First-principles data

[optB88-vdW] TiVS3Se (space group Cm, monoclinic): net magnetic moment = 0.17 μB per atom
[DFT-HSE06] SrMnSnSb (space group Cmcm): net magnetic moment = 1.12 μB per atom